DFT results

transition-state theory on rev-vdW-DF2//r2SCAN+rVV10 gives the etch step H2O2(g) → H2O (near the surface, with no covalent bond to it) + O (on the site's own Si and its neighbour Si), with the surface's Si-Si parted (the first reaction of H2O2 near the Si-Si back bond of (*O)(*Si)(*SiH)SiH; O inserted in one of its back bonds) on Si(100)-(2×1), with one H on each dimer atom (1.18 nm² cell) (remark: r2SCAN+rVV10 missed its lab check on barriers; another bond may react more easily) a log10 of the rate of crossing the barrier in s⁻¹ (from the gas at 1 Torr, per free site, 25 °C) of 0.7, a log10 of the rate of crossing the barrier in s⁻¹ (from the gas at 1 Torr, per free site, 250 °C) of 1.4, a log10 of the rate of crossing the barrier in s⁻¹ (from the gas at 1 Torr, per free site, 600 °C) of 1.9, a log10 of the rate constant of crossing the barrier in s⁻¹ (from the adsorbed state, 25 °C) of 6.7, a log10 of the rate constant of crossing the barrier in s⁻¹ (from the adsorbed state, 250 °C) of 9.1 and a log10 of the rate constant of crossing the barrier in s⁻¹ (from the adsorbed state, 600 °C) of 10.4.

transition-state theory on HSE06-D3(BJ)//r2SCAN+rVV10 with a CCSD(T) cluster correction predicts that the etch step (*Si)SiCl3 + HCl(g) → *SiH + SiCl4(g) (HCl breaking the last Si-Si back bond; once the site has reacted with 2 HCl) on Si0.5Ge0.5(100)-(2×1), with one Cl on each dimer atom (1.22 nm² cell) (remark: r2SCAN+rVV10 missed its lab check on barriers; a higher saddle may lie on the way; a lower path may exist; includes the strain of a crowded layer; one random arrangement of the alloy) has a log10 of the rate of crossing the barrier in s⁻¹ (from the gas at 1 Torr, per free site, 25 °C) of -30.9, a log10 of the rate of crossing the barrier in s⁻¹ (from the gas at 1 Torr, per free site, 250 °C) of -16.4, a log10 of the rate of crossing the barrier in s⁻¹ (from the gas at 1 Torr, per free site, 600 °C) of -8.5, a log10 of the rate constant of crossing the barrier in s⁻¹ (from the adsorbed state, 25 °C) of -24.6 and a log10 of the rate constant of crossing the barrier in s⁻¹ (from the adsorbed state, 250 °C) of -9.1.

transition-state theory on RPBE//r2SCAN+rVV10 gives the reaction WF6 → WF5* + F* (dissociative adsorption) on Mo(110)-(2×1)-O surface (0.5 ML, threefold hollow sites) (1.12 nm² cell) (remark: r2SCAN+rVV10 missed its lab check on barriers; a structure isn't fully relaxed) a log10 of the rate of crossing the barrier in s⁻¹ (from the gas at 1 Torr, per free site, 100 °C) of -14.1, a log10 of the rate of crossing the barrier in s⁻¹ (from the gas at 1 Torr, per free site, 200 °C) of -11.0, a log10 of the rate of crossing the barrier in s⁻¹ (from the gas at 1 Torr, per free site, 300 °C) of -8.9 and a log10 of the rate of crossing the barrier in s⁻¹ (from the gas at 1 Torr, per free site, 400 °C) of -7.5.

transition-state theory on r2SCAN+rVV10 gives the etch step (*O)SiF3 + Cl2(g) → *OCl + SiClF3(g) (Cl2 breaking the last Si-O back bond; once the site has reacted with 1 HF) on hydroxylated α-quartz SiO2(0001) (9.7 geminal silanols/nm²) (1.44 nm² cell) (remark: this method missed its lab check on barriers; a lower path may exist) a log10 of the rate of crossing the barrier in s⁻¹ (from the gas at 1 Torr, per free site, 25 °C) of -44.8, a log10 of the rate of crossing the barrier in s⁻¹ (from the gas at 1 Torr, per free site, 250 °C) of -24.8, a log10 of the rate of crossing the barrier in s⁻¹ (from the gas at 1 Torr, per free site, 600 °C) of -14.1, a log10 of the rate constant of crossing the barrier in s⁻¹ (from the adsorbed state, 25 °C) of -38.3 and a log10 of the rate constant of crossing the barrier in s⁻¹ (from the adsorbed state, 250 °C) of -17.2.

transition-state theory on rev-vdW-DF2//r2SCAN+rVV10 predicts that the reaction AsH3(g) → AsH2* + H* (dissociative adsorption) at the two atoms of one dimer (bare Si and bare Si) on bare Si(001)-2×1 surface with one As atom occupying the closest equivalent top-layer position that has no bond to the site (2.36 nm² cell) (remark: r2SCAN+rVV10 missed its lab check on barriers; a lower path may exist) has a log10 of the rate of crossing the barrier in s⁻¹ (from the gas at 1 Torr, per free site, 400 °C) of 3.9, a log10 of the rate of crossing the barrier in s⁻¹ (from the gas at 1 Torr, per free site, 600 °C) of 3.6, a log10 of the rate of crossing the barrier in s⁻¹ (from the gas at 1 Torr, per free site, 800 °C) of 3.5 and a log10 of the rate of crossing the barrier in s⁻¹ (from the gas at 1 Torr, per free site, 1000 °C) of 3.4.

transition-state theory on ωB97M-V//r2SCAN+rVV10 predicts that the ligand transfer F* + SiCl2(CH3)2 → Cl* + SiFCl(CH3)2, which hands Cl to a top Zr atom (originally bonded to 6 F) on β-ZrF4(100) surface (1.54 nm² cell) (remark: r2SCAN+rVV10 missed its lab check on barriers) has a log10 of the rate of crossing the barrier in s⁻¹ (from the gas at 1 Torr, per free site, 150 °C) of -2.9, a log10 of the rate of crossing the barrier in s⁻¹ (from the gas at 1 Torr, per free site, 250 °C) of -2.4, a log10 of the rate of crossing the barrier in s⁻¹ (from the gas at 1 Torr, per free site, 350 °C) of -2.0, a log10 of the rate constant of crossing the barrier in s⁻¹ (from the adsorbed state, 150 °C) of -0.6, a log10 of the rate constant of crossing the barrier in s⁻¹ (from the adsorbed state, 250 °C) of 1.8 and a log10 of the rate constant of crossing the barrier in s⁻¹ (from the adsorbed state, 350 °C) of 3.4.

transition-state theory on r2SCAN+rVV10 gives the etch step (*C)3SiH + H2O(g) → (*C)2SiH(OH) + *CH (H2O breaking the Si-C back bond) on H/4H-SiC(0001) at a coverage of one H on every surface Si site (0.98 nm² cell) (remark: this method missed its lab check on barriers; on the hexagonally stacked one of this polytype's two terraces) a log10 of the rate of crossing the barrier in s⁻¹ (from the gas at 1 Torr, per free site, 25 °C) of -35.1, a log10 of the rate of crossing the barrier in s⁻¹ (from the gas at 1 Torr, per free site, 250 °C) of -19.2, a log10 of the rate of crossing the barrier in s⁻¹ (from the gas at 1 Torr, per free site, 600 °C) of -10.6 and a log10 of the rate constant of crossing the barrier in s⁻¹ (from the adsorbed state, 25 °C) of -29.2.

transition-state theory on rev-vdW-DF2//r2SCAN+rVV10 gives the ligand transfer F* + SiCl2(CH3)2 → Cl* + SiFCl(CH3)2, which hands Cl to a top Ga atom (originally bonded to 5 F) on (01-12) GaF3 at the fivefold site (2.01 nm² cell) (remark: r2SCAN+rVV10 missed its lab check on barriers) a log10 of the rate of crossing the barrier in s⁻¹ (from the gas at 1 Torr, per free site, 150 °C) of 4.0, a log10 of the rate of crossing the barrier in s⁻¹ (from the gas at 1 Torr, per free site, 250 °C) of 3.3, a log10 of the rate of crossing the barrier in s⁻¹ (from the gas at 1 Torr, per free site, 350 °C) of 2.8, a log10 of the rate constant of crossing the barrier in s⁻¹ (from the adsorbed state, 150 °C) of 6.6, a log10 of the rate constant of crossing the barrier in s⁻¹ (from the adsorbed state, 250 °C) of 7.7 and a log10 of the rate constant of crossing the barrier in s⁻¹ (from the adsorbed state, 350 °C) of 8.5.

transition-state theory on r2SCAN+rVV10 gives the etch step (*Ge)(*GeH)GeF2 + HF(g) → (*Ge)GeF3 + *GeH2 (HF breaking the Ge-Ge chain bond; once the site has reacted with 1 HF) on Ge(110), with one H on each top Ge atom (1.36 nm² cell) (remark: this method missed its lab check on barriers) a log10 of the rate of crossing the barrier in s⁻¹ (from the gas at 1 Torr, per free site, 25 °C) of -15.3, a log10 of the rate of crossing the barrier in s⁻¹ (from the gas at 1 Torr, per free site, 250 °C) of -7.7, a log10 of the rate of crossing the barrier in s⁻¹ (from the gas at 1 Torr, per free site, 600 °C) of -3.5, a log10 of the rate constant of crossing the barrier in s⁻¹ (from the adsorbed state, 25 °C) of -11.4, a log10 of the rate constant of crossing the barrier in s⁻¹ (from the adsorbed state, 250 °C) of -1.4 and a log10 of the rate constant of crossing the barrier in s⁻¹ (from the adsorbed state, 600 °C) of 3.9.

transition-state theory on RPBE//r2SCAN+rVV10 predicts that the reaction PH3(g) + H* → PH2* + H2(g) (exchange with a surface group; the two bonds swap partners) at a surface Sn atom next to Ge on H-covered Ge(001)-2×1 (2.56 nm² cell) (remark: not checked against measurements) has a log10 of the rate of crossing the barrier in s⁻¹ (from the gas at 1 Torr, per free site, 300 °C) of -11.7, a log10 of the rate of crossing the barrier in s⁻¹ (from the gas at 1 Torr, per free site, 400 °C) of -9.4 and a log10 of the rate of crossing the barrier in s⁻¹ (from the gas at 1 Torr, per free site, 500 °C) of -7.8.

transition-state theory on rev-vdW-DF2//r2SCAN+rVV10 predicts that the etch step (*N)2(*NH)Si(NH2) + H2O(g) → (*N)2(*NH)Si(OH) + NH3(g) (H2O replacing NH2) on NH2/NH-terminated a-Si3N4 (4.3 NH2 nm⁻², 4.3 NH nm⁻²) (at the Si that starts bonded to N at 1.71, N at 1.71, N at 1.81 and N at 1.85 Å, whose 1.71 Å bond breaks, 1.16 nm² cell) (remark: r2SCAN+rVV10 missed its lab check on barriers; its edge-sharing tetrahedra may be unusually reactive; one patch of a glass that a learned potential made; one site of one small amorphous model; other bonds change too; the surface is metastable, as it has a lower form) has a log10 of the rate of crossing the barrier in s⁻¹ (from the gas at 1 Torr, per free site, 25 °C) of -12.8, a log10 of the rate of crossing the barrier in s⁻¹ (from the gas at 1 Torr, per free site, 250 °C) of -6.6, a log10 of the rate of crossing the barrier in s⁻¹ (from the gas at 1 Torr, per free site, 600 °C) of -3.2, a log10 of the rate constant of crossing the barrier in s⁻¹ (from the adsorbed state, 25 °C) of -8.9, a log10 of the rate constant of crossing the barrier in s⁻¹ (from the adsorbed state, 250 °C) of 0.0 and a log10 of the rate constant of crossing the barrier in s⁻¹ (from the adsorbed state, 600 °C) of 4.6.

transition-state theory on ωB97M-V//r2SCAN+rVV10 gives the etch step CH3F(g) → CH3 (on 1 O) + F (on 1 Al) (CH3F breaking its C-F bond) on clean α-Al2O3(0001) (1.37 nm² cell) (remark: not checked against measurements) a log10 of the rate of crossing the barrier in s⁻¹ (from the gas at 1 Torr, per free site, 250 °C) of -1.4, a log10 of the rate of crossing the barrier in s⁻¹ (from the gas at 1 Torr, per free site, 600 °C) of 0.2, a log10 of the rate constant of crossing the barrier in s⁻¹ (from the adsorbed state, 25 °C) of -9.4, a log10 of the rate constant of crossing the barrier in s⁻¹ (from the adsorbed state, 250 °C) of 0.1 and a log10 of the rate constant of crossing the barrier in s⁻¹ (from the adsorbed state, 600 °C) of 5.2.

transition-state theory on RPBE//r2SCAN+rVV10 predicts that the reaction Ga(CH3)3(g) + H* → Ga(CH3)2* + CH4(g) (exchange with a surface group; the molecule's C atom bonds to the surface group's H atom, and the rest of the molecule stays on the surface) at a surface Al atom on H-covered AlN(0001) (H on three top atoms in four, 1.00 nm² cell) (remark: not checked against measurements; other bonds change too) has a log10 of the rate of crossing the barrier in s⁻¹ (from the gas at 1 Torr, per free site, 1100 °C) of -7.7, a log10 of the rate of crossing the barrier in s⁻¹ (from the gas at 1 Torr, per free site, 1350 °C) of -6.3 and a log10 of the rate of crossing the barrier in s⁻¹ (from the gas at 1 Torr, per free site, 1600 °C) of -5.3.

transition-state theory on RPBE//r2SCAN+rVV10 predicts that the reaction O-Hf(C5H5)(NMe2)2* + H2O → O-Hf(C5H5)(NMe2)(OH)* + HNMe2 (co-reactant's ligand exchange; following O-H* + HfCp(NMe2)3 → O-Hf(C5H5)(NMe2)2* + HNMe2; the grafted Hf is bonded to two O and one OH of the surface) on hydroxylated monoclinic HfO2(001), with 7.6 bridging OH per nm² (1.06 nm² cell) (remark: r2SCAN+rVV10 missed its lab check on barriers; a higher saddle may lie on the way; the barrier may be largely the molecule's release from another site) has a log10 of the rate of crossing the barrier in s⁻¹ (from the gas at 1 Torr, per free site, 100 °C) of -9.4, a log10 of the rate of crossing the barrier in s⁻¹ (from the gas at 1 Torr, per free site, 200 °C) of -7.0, a log10 of the rate of crossing the barrier in s⁻¹ (from the gas at 1 Torr, per free site, 300 °C) of -5.5 and a log10 of the rate of crossing the barrier in s⁻¹ (from the gas at 1 Torr, per free site, 400 °C) of -4.4.

transition-state theory on RPBE//r2SCAN+rVV10 gives the reaction H2(g) + CH3* → H* + CH4(g) (exchange with a surface group; the molecule's H atom bonds to the surface group's C atom, and the rest of the molecule stays on the surface) at a surface In atom on otherwise clean InP(001) with the (2×4) mixed-dimer reconstruction (a neighbouring P bears H, 2.77 nm² cell) (remark: not checked against measurements) a log10 of the rate of crossing the barrier in s⁻¹ (from the gas at 1 Torr, per free site, 400 °C) of -10.4, a log10 of the rate of crossing the barrier in s⁻¹ (from the gas at 1 Torr, per free site, 550 °C) of -7.7 and a log10 of the rate of crossing the barrier in s⁻¹ (from the gas at 1 Torr, per free site, 700 °C) of -5.9.

transition-state theory on rev-vdW-DF2//r2SCAN+rVV10 gives the reaction Ge2H6(g) → GeH3* + GeH3* (dissociative adsorption) at the two atoms of one dimer (bare Si and bare Si) on Si(001) 2×1 surface, H-terminated away from the reaction site, with one Ga atom immediately beneath the site (2.36 nm² cell) (remark: r2SCAN+rVV10 missed its lab check on barriers) a log10 of the rate of crossing the barrier in s⁻¹ (from the gas at 1 Torr, per free site, 400 °C) of 1.7, a log10 of the rate of crossing the barrier in s⁻¹ (from the gas at 1 Torr, per free site, 600 °C) of 1.8, a log10 of the rate of crossing the barrier in s⁻¹ (from the gas at 1 Torr, per free site, 800 °C) of 1.9, a log10 of the rate of crossing the barrier in s⁻¹ (from the gas at 1 Torr, per free site, 1000 °C) of 2.1, a log10 of the rate constant of crossing the barrier in s⁻¹ (from the adsorbed state, 400 °C) of 9.9 and a log10 of the rate constant of crossing the barrier in s⁻¹ (from the adsorbed state, 600 °C) of 10.6.